DFT results

cubic perovskite CsMgH3
functional: DFT-r2SCAN
mass per unit volume: 3.49 g/cc
decomposition energy (negative if stable): 56 meV per atom
cohesive energy: 2.16 eV atom⁻¹

sodium lithium cobalt nitride Na3Li2Co3N3 (space group P-62m)
functional: DFT-r2SCAN
mass per unit volume: 3.19 g/cc
cohesive energy: 3.39 eV atom⁻¹

lithium cobalt manganese sulfide Li2CoMnS4 (space group I-4)
functional: DFT-r2SCAN
mass per unit volume: 2.73 g/cc
cohesive energy: 3.77 eV atom⁻¹
density of states at the Fermi level: 0.348 per eV per atom

iron niobium vanadium oxide FeNbV2O7 (space group P-1)
functional: r2SCAN+U
mass per unit volume: 5.06 g/cc
decomposition energy (negative if stable): 31 meV per atom

Ta6Te2Se (space group Pmmn)
functional: r2SCAN+rVV10
mass per unit volume: 12.60 g/cc
decomposition energy (negative if stable): 2 meV per atom
cohesive energy: 6.76 eV atom⁻¹
density of states at the Fermi level: 0.68 per eV per atom

LiFeO2 (space group Pnnm)
functional: DFT-r2SCAN
mass per unit volume: 4.58 g/cc
cohesive energy: 4.82 eV atom⁻¹
experiment: LiFeO2 (cubic, Fm-3m): density 4.368 g/cm³ (single crystal)

Li3FeSiO5 (space group P1)
functional: r2SCAN+U
mass per unit volume: 3.82 g/cc
decomposition energy (negative if stable): 101 meV per atom

vacancy-ordered double perovskite Rb2PdI6
functional: DFT-PBE
mass per unit volume: 4.56 g/cc
decomposition energy (negative if stable): 17 meV per atom
cohesive energy: 2.22 eV atom⁻¹
density of states at the Fermi level: 0.14 per eV per atom